DFT results

With PBEsol+DMFT, we obtain for a (010) slab of NiPdPt2Fe2 (Cm) (5.7 Å film) a largest persistent d-electron local moment in the paramagnet of 2.969 μ_B and a largest equal-time local magnetic moment of any d shell of 3.078 μ_B. Calculations on Cu on the Ni site (site 1 of 5) in Ni14MnMo (P4/mmm) (1 in 28) with MACE-MPA-0 (machine-learned potential) yield a substitution energy of -0.1 eV.